crystal & system & theory & remark & result \\
\hline
cubic BAs & C-Si pair ($\mathrm{C_{As}}$–$\mathrm{Si_{B}}$), charge 0, atom: As with 3 B at 2.05 to 2.08 Å and 1 Si at 2.33 Å, 2.3 Å from the defect & r2SCAN ΔSCF & such values missed their lab check; one k-point can split like atoms by about 0.3 eV & ΔBE(As 3d) vs. defect-free bulk 0.13 eV; initial-state contribution to the As 3d core-level shift relative to the perfect crystal 0.16 eV; final-state contribution to the As 3d core-level shift relative to the perfect crystal -0.03 eV \\
cubic GaAs & Be dopant on a Ga site ($\mathrm{Be_{Ga}}$), charge -1, atom: As with 1 Be at 2.30 Å and 3 Ga at 2.45 Å, 2.3 Å from the defect & r2SCAN ΔSCF & such values missed their lab check; one k-point can split like atoms by about 0.3 eV & ΔBE(As 3d) vs. defect-free bulk -0.45 eV; initial-state contribution to the As 3d core-level shift relative to the perfect crystal -0.49 eV; final-state contribution to the As 3d core-level shift relative to the perfect crystal 0.04 eV \\
Ga-terminated GaAs(001)/Al$_2$O$_3$ heterostructure & As atom (bonded to 3 Ga at 2.37 to 2.46 Å and 1 Mg at 2.50 Å; bonded to the added Mg; 2.2 Å into the GaAs from the interface) at a Ga dangling bond (backed by two As and one O) with Mg in place of the Ga (charge 0; at the interface) in a stack & PBEsol ΔSCF on HSE06 geometries & atoms' shifts narrowly missed their lab check; one small model of the interface; includes a wider rearrangement of the stack; atoms move off their sites; the defect has rebonded away from its first site & As 3d core-level shift relative to the mean binding energy inside defect-free GaAs -0.62 eV; As 3d binding energy shift due to initial-state effects, relative to the line averaged over the GaAs interior before the defect is introduced -0.77 eV; As 3d core-level shift due to final-state screening, measured from the interior average of the GaAs with the defect absent 0.15 eV \\